Relaxed structures from a DFT study of randomly placed Sn atoms on Al sites in CuAl2 (I4/mcm); 24.8 per 100 lattice sites, or 37% of the Al sites

They can include metastable forms, forms that only their symmetry keeps from distorting, and reference structures, such as a clean host or a free molecule. Many lattices were held, and may come from another functional. Learned potentials proposed many of the starting structures, and made any amorphous part.

A periodic cell (88 Al, 70 Cu and 52 Sn atoms), relaxed in PBEsol with the lattice free:
210
Lattice="-12.4564 -6.2622 5.1302 -6.2015 12.4571 -5.1468 -3.1249 -9.3027 -12.7424" pbc="T T T"
Cu -9.265 3.244 -16.551
Al -8.278 -0.981 -15.289
Sn -10.205 0.977 -15.237
Cu -9.377 -2.939 -14.065
Cu -12.409 -0.026 -13.981
Cu -9.305 3.198 -13.998
Sn -11.564 -3.911 -12.869
Al -14.47 -5.046 -12.757
Al -10.313 -0.875 -12.772
Al -7.35 4.253 -12.804
Al -4.09 -7.172 -12.711
Sn -8.279 -5.16 -12.682
Al -5.081 -4.23 -12.708
Sn -17.835 -3.878 -12.702
Sn -7.092 -2.112 -12.714
Al -19.837 -1.899 -12.67
Al -13.581 -1.928 -12.723
Al -8.331 1.093 -12.745
Al -11.376 2.111 -12.675
Al -10.353 5.148 -12.721
Al -16.531 -0.901 -12.627
Al -14.533 0.995 -12.641
Cu -9.296 -9.425 -11.501
Cu -12.477 -6.065 -11.472
Cu -9.338 -3.058 -11.463
Cu -15.519 -2.986 -11.465
Cu -12.448 0.084 -11.511
Cu -6.176 0.066 -11.473
Cu -9.327 3.063 -11.492
Cu -18.778 -6.15 -11.394
Cu -6.149 -6.248 -11.445
Al -5.175 -2.061 -10.275
Al -16.523 0.949 -10.301
Sn -8.449 5.284 -10.279
Sn -11.428 -8.33 -10.171
Sn -8.32 -7.187 -10.151
Al -10.39 -5.099 -10.216
Al -13.516 -4.095 -10.186
Sn -11.553 -2.082 -10.221
Al -17.672 -2.015 -10.218
Al -20.671 -1.091 -10.154
Al -14.545 -0.928 -10.235
Sn -8.444 -0.822 -10.193
Al -10.483 1.15 -10.226
Al -13.411 2.085 -10.219
Al -7.256 2.141 -10.212
Al -11.468 4.049 -10.204
Al -7.314 8.217 -10.239
Al -10.425 -11.376 -10.148
Sn -13.499 -10.392 -10.074
Al -17.623 -8.24 -10.097
Al -5.094 -8.245 -10.11
Sn -14.573 -7.232 -10.057
Sn -4.029 -5.298 -10.144
Sn -16.585 -5.132 -10.146
Al -19.698 -4.022 -10.131
Al -7.067 -4.003 -10.109
Sn -7.157 -10.246 -10.033
Cu -9.271 -3.06 -8.952
Cu -18.735 -0.02 -8.953
Cu -6.262 0.092 -8.98
Cu -9.418 3.048 -8.963
Cu -6.211 6.244 -9.014
Cu -18.754 -6.198 -8.898
Cu -12.47 -6.117 -8.896
Cu -15.43 -3.06 -8.925
Cu -12.448 0.05 -8.946
Cu -15.475 3.034 -8.95
Cu -12.374 -12.471 -8.808
Cu -15.673 -9.378 -8.832
Cu -9.351 -9.448 -8.801
Cu -6.15 -6.301 -8.842
Al -5.24 2.111 -7.887
Sn -4.181 -1.037 -7.773
Al -10.397 5.188 -7.758
Al -2.15 -5.298 -7.662
Al -7.252 -2.084 -7.696
Al -13.489 -1.989 -7.691
Sn -16.431 -0.917 -7.682
Al -8.428 0.989 -7.741
Al -14.381 1.094 -7.732
Al -11.463 2.063 -7.738
Al -13.4 4.059 -7.72
Sn -7.249 4.09 -7.694
Al -8.425 7.177 -7.674
Al -11.417 -10.433 -7.573
Sn -10.31 -7.186 -7.565
Al -14.593 -5.248 -7.591
Sn -8.184 -5.098 -7.623
Al -5.204 -4.169 -7.629
Sn -17.794 -3.988 -7.568
Sn -11.48 -3.995 -7.613
Al -10.323 -0.954 -7.612
Sn -17.609 2.04 -7.644
Al -14.559 -11.463 -7.525
Al -13.473 -8.44 -7.513
Al -7.097 -8.436 -7.481
Al -16.545 -7.241 -7.543
Sn -7.193 10.296 -7.543
Cu -6.386 -0.021 -6.478
Cu -9.433 3.073 -6.463
Cu -12.528 6.232 -6.476
Cu -15.559 -9.344 -6.354
Cu -3.136 -3.318 -6.374
Cu -15.511 -3.13 -6.388
Cu -18.659 -0.064 -6.363
Cu -12.439 -0.043 -6.438
Cu -15.424 3.114 -6.44
Cu -6.397 6.312 -6.383
Cu -9.414 9.306 -6.394
Cu -12.464 -12.432 -6.313
Cu -9.269 -9.447 -6.327
Cu -12.566 -6.286 -6.341
Cu -6.112 -6.282 -6.317
Cu -9.297 -3.032 -6.339
Al -14.684 -7.226 -5.254
Al -10.347 0.886 -5.315
Sn -11.583 3.988 -5.267
Al -14.577 5.248 -5.296
Al -16.579 -5.25 -5.162
Al -14.484 -1.033 -5.15
Al -16.433 0.918 -5.162
Al -13.555 1.894 -5.21
Sn -10.3 7.153 -5.204
Al -13.542 -10.466 -5.109
Sn -11.536 -8.478 -5.097
Al -4.236 -5.213 -5.053
Sn -13.322 -4.002 -5.109
Sn -5.405 -2.266 -5.129
Al -17.679 -2.157 -5.136
Al -11.291 -1.989 -5.11
Al -8.396 -1.035 -5.106
Sn -2.11 -1.046 -5.063
Sn -4.201 1.052 -5.149
Sn -7.391 2.003 -5.091
Sn -17.623 4.091 -5.128
Sn -5.268 4.101 -5.115
Al -8.322 5.236 -5.053
Al -7.228 8.352 -5.078
Sn -8.342 -7.213 -4.996
Al -10.303 -5.129 -5.001
Al -7.327 -4.237 -4.96
Cu -15.626 -3.157 -3.914
Cu -12.449 -0.107 -3.914
Cu -15.447 3.05 -3.907
Cu -9.326 3.236 -3.867
Cu -12.467 6.236 -3.93
Cu -9.303 9.32 -3.859
Cu -15.557 -9.408 -3.832
Cu -12.251 -6.211 -3.81
Cu -6.187 -6.241 -3.787
Cu -3.163 -3.296 -3.796
Cu -9.31 -3.12 -3.827
Cu -6.346 -0.083 -3.808
Cu -3.007 3.074 -3.811
Cu -6.324 6.305 -3.816
Al -10.324 -1.077 -2.676
Sn -16.441 -0.996 -2.666
Al -14.458 0.986 -2.686
Sn -11.361 1.987 -2.714
Sn -14.626 7.182 -2.674
Sn -13.463 -8.363 -2.614
Sn -14.498 -5.212 -2.597
Al -11.336 -4.12 -2.581
Al -13.41 -2.118 -2.632
Al -7.291 -2.138 -2.552
Al -8.388 0.85 -2.606
Sn -17.602 2.041 -2.619
Sn -13.42 4.104 -2.602
Al -7.265 4.162 -2.613
Al -10.283 5.3 -2.587
Sn -4.011 5.263 -2.553
Al -8.325 7.264 -2.582
Al -10.203 -7.141 -2.478
Al -8.316 -5.176 -2.502
Al -5.317 -4.143 -2.549
Sn -4.098 -0.936 -2.497
Al -2.016 1.105 -2.491
Al -5.225 2.123 -2.532
Al -16.617 5.18 -2.531
Sn -11.509 8.42 -2.537
Cu -12.539 -0.074 -1.35
Cu -9.379 3.161 -1.368
Cu -12.314 -6.105 -1.265
Cu -15.48 -3.103 -1.303
Cu -9.297 -3.132 -1.318
Cu -6.262 -0.044 -1.3
Cu -15.603 3.175 -1.273
Cu -12.361 6.216 -1.265
Cu -3.031 3.032 -1.243
Sn -11.526 -2.244 -0.157
Sn -7.241 2.121 -0.165
Al -10.259 -5.231 -0.098
Al -7.251 -4.123 -0.124
Sn -10.24 0.833 -0.071
Al -4.197 1.085 -0.055
Al -5.313 -2.173 -0.038
Al -14.457 -1.168 -0.019
Al -8.113 -1.234 -0.043
Sn -16.484 0.945 0.046
Sn -13.389 2.149 -0.01
Al -13.503 -4.193 0.055
Sn -2.193 -0.849 0.126
Al -17.666 4.144 0.08
Cu -9.255 -3.1 1.209
Cu -12.428 -6.188 1.304
Cu -12.596 -0.095 1.322
Sn -11.51 -4.089 2.598
Al -13.546 -2.091 2.618
Cu -12.407 -6.237 3.933

A periodic cell (88 Al, 70 Cu and 52 Sn atoms), relaxed in PBEsol with the lattice free:
210
Lattice="-3.1269 -3.1243 -12.8298 -3.1483 -15.5226 2.5455 -15.5731 3.0734 2.5636" pbc="T T T"
Cu -9.375 -3.16 -11.6
Cu -6.234 -6.327 -11.509
Cu -3.112 -3.202 -11.506
Sn -11.627 -2.368 -10.381
Sn -8.462 -13.387 -10.271
Al -10.548 -11.323 -10.333
Al -7.234 -10.268 -10.295
Al -11.487 -8.407 -10.327
Al -8.343 -7.335 -10.321
Al -10.371 -5.329 -10.337
Al -13.653 -4.307 -10.305
Sn -7.218 -4.156 -10.31
Sn -7.246 -16.47 -10.19
Al -5.241 -8.332 -10.204
Al -4.077 -5.242 -10.181
Al -17.581 -2.004 -10.231
Al -14.669 -1.04 -10.234
Sn -5.199 -2.124 -10.133
Cu -12.514 -12.408 -9.061
Cu -9.393 -9.44 -9.064
Cu -12.484 -6.271 -9.07
Cu -9.527 -15.621 -9.003
Cu -6.263 -12.4 -9.003
Cu -15.499 -9.386 -9.032
Cu -6.126 -6.251 -8.987
Cu -9.374 -3.189 -9.025
Cu -3.086 -3.168 -8.954
Cu -15.695 -3.121 -9.01
Cu -18.722 -6.171 -8.95
Al -13.428 -8.424 -7.898
Sn -13.504 -14.584 -7.752
Al -14.639 -11.509 -7.848
Al -11.502 -10.376 -7.79
Sn -10.372 -7.292 -7.828
Sn -16.605 -7.199 -7.773
Al -4.104 -7.193 -7.769
Sn -10.273 -1.034 -7.764
Al -11.439 -16.658 -7.708
Sn -10.393 -13.478 -7.73
Al -20.815 -11.41 -7.668
Al -5.166 -10.406 -7.713
Sn -17.811 -10.305 -7.71
Sn -7.129 -8.425 -7.696
Al -19.883 -8.206 -7.66
Sn -14.523 -5.202 -7.709
Al -11.358 -4.223 -7.722
Al -5.143 -4.179 -7.655
Al -17.744 -4.082 -7.65
Sn -13.468 -2.182 -7.747
Al -16.658 -1.06 -7.712
Al -19.75 -14.634 -7.563
Al -16.625 -13.406 -7.645
Sn -8.341 -11.459 -7.627
Sn -8.284 -5.252 -7.62
Al -7.103 -2.182 -7.552
Al -7.188 -14.617 -7.517
Cu -15.753 -15.467 -6.455
Cu -15.65 -9.376 -6.488
Cu -3.122 -3.125 -6.451
Cu -12.369 0.054 -6.473
Cu -18.782 -12.556 -6.43
Cu -12.488 -12.434 -6.447
Cu -9.347 -9.395 -6.368
Cu -18.756 -6.219 -6.414
Cu -6.115 -6.245 -6.389
Cu -12.374 -6.114 -6.394
Cu -15.709 -3.162 -6.413
Cu -9.24 -3.124 -6.396
Cu -9.314 -15.566 -6.342
Cu -6.281 -12.46 -6.344
Al -17.831 -14.592 -5.279
Al -16.62 -11.532 -5.267
Sn -13.489 -10.34 -5.331
Al -14.647 -13.408 -5.217
Al -5.328 -8.376 -5.169
Al -17.753 -8.285 -5.168
Al -16.74 -5.136 -5.181
Al -4.269 -5.045 -5.172
Al -17.763 -2.154 -5.22
Al -5.22 -2.183 -5.236
Sn -14.754 -0.957 -5.187
Al -16.796 1.068 -5.165
Al -5.397 -14.612 -5.147
Al -20.813 -13.554 -5.12
Al -10.242 -11.509 -5.065
Al -4.405 -11.22 -5.138
Sn -19.765 -10.347 -5.131
Sn -11.403 -8.298 -5.098
Sn -14.63 -7.157 -5.149
Al -10.245 -5.277 -5.112
Al -13.545 -4.187 -5.063
Al -7.158 -4.126 -5.126
Sn -11.485 -2.226 -5.137
Al -8.252 -1.036 -5.124
Al -7.245 -16.542 -5.04
Sn -11.363 -14.528 -4.99
Al -8.307 -13.496 -5.026
Al -7.238 -10.325 -5.01
Al -8.284 -7.247 -5.045
Cu -18.812 -12.545 -3.912
Cu -6.323 -12.415 -3.858
Cu -15.683 -9.355 -3.945
Cu -3.253 -9.337 -3.883
Cu -18.817 -6.256 -3.911
Cu -6.272 -6.205 -3.906
Cu -15.559 -3.177 -3.87
Cu -9.252 -3.192 -3.904
Cu -3.142 -3.09 -3.932
Cu -12.4 -0.114 -3.857
Cu -9.264 -15.606 -3.794
Cu -12.447 -12.488 -3.845
Cu -9.235 -9.35 -3.85
Cu -12.444 -6.218 -3.815
Al -5.356 -16.546 -2.652
Sn -16.667 -13.475 -2.68
Sn -17.878 -10.228 -2.67
Al -8.283 -5.267 -2.65
Sn -17.834 -4.022 -2.69
Sn -7.138 -2.188 -2.659
Al -16.731 -1.11 -2.695
Al -10.195 -0.981 -2.688
Sn -3.988 -0.904 -2.672
Al -13.367 -14.61 -2.584
Al -7.299 -14.493 -2.595
Sn -4.286 -13.482 -2.58
Sn -14.586 -11.442 -2.638
Al -8.333 -11.449 -2.593
Sn -11.435 -10.305 -2.578
Al -5.39 -10.297 -2.601
Al -7.278 -8.282 -2.616
Al -13.511 -8.25 -2.551
Al -10.201 -7.174 -2.612
Sn -4.187 -7.214 -2.623
Sn -16.556 -7.102 -2.62
Al -14.527 -5.154 -2.558
Sn -2.067 -5.117 -2.602
Al -5.172 -4.201 -2.626
Sn -11.456 -4.085 -2.616
Al -13.564 -2.069 -2.571
Al -10.237 -13.406 -2.472
Al -1.039 -2.07 -2.51
Sn -14.78 0.863 -2.444
Cu -9.356 -15.483 -1.336
Cu -18.881 -12.52 -1.347
Cu -12.318 -12.528 -1.282
Cu -6.318 -12.403 -1.283
Cu -15.496 -9.254 -1.286
Cu -9.245 -9.316 -1.327
Cu -3.151 -9.332 -1.272
Cu -12.519 -6.281 -1.313
Cu -6.301 -6.144 -1.313
Cu -15.542 -3.075 -1.334
Cu -9.224 -3.132 -1.33
Cu -3.135 -3.084 -1.266
Cu -12.547 -0.033 -1.279
Cu -6.217 0.017 -1.331
Al -11.411 -14.566 -0.083
Al -8.345 -13.422 -0.09
Al -4.295 -11.338 -0.065
Al -7.388 -10.452 -0.08
Al -8.247 -7.317 -0.064
Al -16.567 -5.233 -0.068
Sn -11.338 -1.991 -0.076
Al -8.374 -0.989 -0.101
Sn -14.452 -13.592 0.003
Sn -16.609 -11.505 0.043
Al -10.252 -11.474 -0.029
Sn -5.392 -8.408 0.008
Sn -17.718 -8.307 0.019
Sn -11.368 -8.29 0.01
Al -14.573 -7.185 -0.013
Sn -10.21 -5.31 0.04
Al -4.263 -5.14 0.013
Al -7.308 -4.248 0.022
Sn -13.44 -4.061 0.01
Sn -5.341 -2.241 -0.016
Al -2.104 -0.989 0.009
Al -10.381 0.956 0.049
Al -5.246 -14.451 0.088
Sn -13.426 -10.303 0.129
Sn -2.219 -7.117 0.054
Al -14.585 -0.942 0.072
Al -13.62 1.949 0.097
Cu -6.338 -12.446 1.225
Cu -12.392 -12.452 1.305
Cu -9.31 -9.366 1.256
Cu -3.093 -9.374 1.308
Cu -12.46 -6.256 1.328
Cu -6.264 -6.202 1.274
Cu -9.245 -3.102 1.267
Cu -15.537 -3.04 1.29
Cu -12.492 0.042 1.314
Cu -18.87 -12.493 1.356
Cu -15.518 -9.162 1.371
Al -8.318 -11.363 2.426
Al -7.256 -14.521 2.474
Sn -10.249 -13.363 2.462
Sn -14.735 -5.351 2.484
Al -11.445 -10.303 2.565
Al -13.418 -8.371 2.648
Al -16.733 -7.302 2.634
Al -10.314 -7.22 2.643
Al -11.422 -4.127 2.556
Al -13.455 -2.072 2.556
Sn -14.728 -11.551 2.75
Sn -17.816 -10.273 2.69
Sn -16.44 -0.823 2.669
Cu -18.75 -12.522 3.892
Cu -12.549 -12.471 3.856
Cu -15.621 -9.323 3.903

A periodic cell (88 Al, 70 Cu and 52 Sn atoms), relaxed in PBEsol with the lattice free:
210
Lattice="12.4373 -6.2141 -0.0011 -3.1096 -9.3199 12.8323 -3.1048 -9.314 -12.8267" pbc="T T T"
Cu -3.022 -9.35 -11.563
Sn 4.086 -13.408 -10.254
Al 2.028 -11.4 -10.296
Sn -0.963 -10.31 -10.254
Sn 7.165 -14.642 -10.139
Cu 3.077 -15.499 -8.996
Cu -0.052 -12.432 -8.99
Cu 6.285 -12.407 -8.887
Cu 3.048 -9.479 -8.94
Cu -3.035 -9.252 -8.887
Al -1.075 -14.452 -7.804
Sn 2.151 -13.301 -7.781
Al 0.943 -10.299 -7.678
Al 7.311 -16.497 -7.613
Al 5.322 -14.567 -7.619
Al 8.237 -13.538 -7.584
Al -2.113 -11.359 -7.589
Al 4.222 -11.371 -7.614
Al 7.281 -10.422 -7.635
Al -0.991 -8.371 -7.568
Cu 6.385 -18.515 -6.452
Cu -0.123 -12.367 -6.453
Cu 3.099 -15.575 -6.437
Cu 6.293 -12.381 -6.379
Cu -3.088 -9.273 -6.389
Cu 3.126 -9.345 -6.34
Cu -0.069 -6.323 -6.325
Al -2.158 -13.306 -5.26
Al 2.002 -17.569 -5.171
Al 8.37 -17.512 -5.187
Sn 0.857 -14.594 -5.216
Sn 4.173 -13.464 -5.152
Al 5.19 -10.376 -5.152
Sn 7.224 -20.759 -5.133
Sn -1.146 -16.654 -5.146
Al 5.34 -16.449 -5.136
Al 7.298 -14.522 -5.11
Al 8.37 -11.529 -5.075
Sn 1.962 -11.321 -5.082
Al -1.075 -10.3 -5.149
Sn 7.143 -8.383 -5.051
Al -2.103 -7.277 -5.058
Al 0.872 -8.378 -5.009
Al 4.182 -7.306 -5.018
Al -1.222 -4.376 -5.022
Sn 2.18 -5.367 -4.936
Cu 6.256 -18.503 -3.899
Cu 3.139 -15.679 -3.888
Cu 9.336 -15.505 -3.87
Cu 6.333 -12.494 -3.851
Cu -3.092 -15.56 -3.797
Cu -0.178 -12.425 -3.847
Cu 3.07 -9.197 -3.804
Cu -0.062 -6.264 -3.788
Cu 9.404 -9.421 -3.747
Al 7.273 -16.467 -2.703
Al 8.428 -13.415 -2.658
Sn -3.894 -13.219 -2.709
Al 5.308 -20.739 -2.61
Sn 2.144 -19.54 -2.59
Al 4.26 -17.514 -2.637
Al 0.999 -16.57 -2.551
Al -0.973 -14.579 -2.556
Al 5.289 -14.616 -2.637
Sn 4.135 -11.372 -2.561
Al -1.932 -11.166 -2.609
Al -1.053 -8.26 -2.573
Al -1.992 -17.572 -2.491
Al -5.155 -16.542 -2.538
Sn 2.046 -13.515 -2.538
Al 10.363 -11.469 -2.486
Sn 7.206 -10.292 -2.493
Al 0.874 -10.155 -2.499
Al 5.121 -8.238 -2.505
Al 2.015 -7.245 -2.523
Al 4.081 -5.23 -2.542
Al 11.473 -8.463 -2.358
Al 8.262 -7.312 -2.427
Al 0.971 -4.181 -2.436
Cu 6.27 -18.511 -1.384
Cu -3.05 -9.307 -1.358
Cu 2.973 -21.792 -1.261
Cu -0.051 -18.651 -1.299
Cu -3.035 -15.65 -1.29
Cu 3.159 -15.605 -1.348
Cu 6.221 -12.47 -1.319
Cu -0.057 -12.362 -1.327
Cu 3.042 -9.263 -1.282
Cu 6.283 -6.263 -1.278
Cu 0.001 -6.221 -1.292
Cu 3.057 -3.166 -1.269
Cu 9.388 -9.321 -1.236
Al 8.35 -17.554 -0.157
Al 5.177 -16.581 -0.155
Sn 7.196 -14.606 -0.198
Al 0.969 -20.706 -0.093
Sn 7.258 -20.729 -0.086
Sn 4.061 -19.542 -0.086
Al 1.946 -17.508 -0.074
Al -0.963 -16.566 -0.078
Al 0.928 -14.657 -0.051
Al 4.18 -13.536 -0.131
Al 8.419 -11.433 -0.051
Al -0.982 -10.234 -0.097
Al -2.051 -7.196 -0.133
Al -1.026 -4.173 -0.052
Al -2.054 -19.678 -0.032
Al -4.042 -17.669 -0.009
Sn -2.116 -13.379 0.012
Sn 2.137 -11.467 -0.046
Al 5.307 -10.223 -0.023
Al 0.905 -8.252 -0.044
Al 7.303 -8.308 0.014
Al 10.327 -7.299 0.006
Sn 3.975 -7.083 -0.042
Al 8.328 -5.319 -0.028
Al 1.942 -5.107 -0.002
Sn 5.24 -4.052 -0.017
Al 0.952 -2.223 -0.034
Sn 5.247 -22.768 0.08
Cu 3.074 -15.568 1.137
Cu 0.025 -18.674 1.202
Cu 6.277 -18.666 1.228
Cu 6.231 -12.301 1.161
Cu 9.326 -9.364 1.248
Cu -2.955 -9.349 1.176
Cu -0.016 -6.177 1.225
Cu 3.07 -21.775 1.25
Cu -3.114 -15.558 1.279
Cu -0.045 -12.39 1.273
Cu 3.017 -9.226 1.256
Cu 6.281 -6.256 1.26
Cu 3.076 -3.132 1.261
Al 0.963 -16.509 2.438
Sn 8.447 -13.308 2.391
Al 7.31 -10.323 2.393
Al -1.054 -8.137 2.389
Sn -2.026 -17.612 2.5
Sn 4.12 -17.604 2.523
Sn 7.32 -16.6 2.461
Al -1.003 -14.541 2.497
Sn 5.205 -14.497 2.524
Sn 2.003 -13.564 2.539
Al -2.117 -11.463 2.473
Sn 4.095 -11.387 2.539
Al 10.472 -11.311 2.478
Al 8.297 -7.317 2.462
Al 2.035 -7.133 2.515
Al 1.114 -4.23 2.519
Al 5.244 -20.791 2.629
Sn 2.076 -19.677 2.553
Al -5.223 -16.538 2.6
Al -4.12 -13.479 2.557
Sn 0.824 -10.138 2.553
Sn 5.259 -8.356 2.559
Sn 11.547 -8.41 2.561
Al 3.978 -5.22 2.605
Cu -3.169 -15.575 3.818
Cu -2.95 -9.348 3.753
Cu 9.394 -9.29 3.796
Cu 0.011 -6.127 3.767
Cu 6.149 -18.705 3.87
Cu -0.028 -12.437 3.856
Cu 6.177 -12.294 3.863
Cu 3.07 -9.204 3.865
Cu 3.096 -15.509 3.951
Al 1.135 -8.08 5.019
Sn 7.107 -20.91 5.14
Sn 2.132 -17.692 5.144
Sn -2.077 -13.497 5.096
Sn 8.356 -11.373 5.059
Sn 7.252 -8.283 5.098
Sn -2 -7.232 5.119
Al 4.024 -7.143 5.062
Al -0.877 -4.002 5.088
Sn 8.322 -17.645 5.153
Al 5.137 -16.614 5.195
Sn -0.95 -16.542 5.21
Al 1.059 -14.487 5.238
Sn 7.179 -14.543 5.186
Al 4.16 -13.483 5.187
Al 5.174 -10.282 5.214
Sn 2.204 -11.496 5.273
Sn -0.84 -10.195 5.326
Cu 6.138 -12.339 6.445
Cu 3.175 -9.298 6.393
Cu 0.058 -6.079 6.361
Cu 6.154 -18.727 6.478
Cu 3.011 -15.461 6.482
Cu 0.054 -12.485 6.533
Cu 9.353 -15.447 6.571
Al 4.04 -11.41 7.738
Sn 7.17 -10.19 7.736
Sn 5.091 -14.423 7.788
Al 2.115 -13.409 7.85
Al 1.03 -10.375 7.821
Al -0.991 -8.336 7.846
Sn 7.168 -16.567 7.865
Al 8.345 -13.421 7.853
Sn -2.258 -11.619 7.918
Cu 6.285 -12.405 9.033
Cu 3.072 -9.361 8.976
Cu 3.006 -15.525 9.089
Cu 0.08 -12.461 9.072
Cu -3.068 -9.258 9.093
Al 2.136 -11.445 10.247
Sn 7.151 -14.621 10.367
Al 4.017 -13.421 10.356
Sn -0.867 -10.241 10.37
Cu -3.086 -9.435 11.614
